First-principles data

Task: estimate the HSE06 result for rhodium in an interstitial position in wurtzite GaN (#186) (Q = +2, S = 1/2, point group ~Cs).
Answer: combined contribution of all gallium atoms to the net spin magnetisation 0.04 electrons, combined contribution of all nitrogen atoms to the net spin magnetisation 0.29 electrons and combined contribution of all rhodium atoms to the net spin magnetisation 0.67 electrons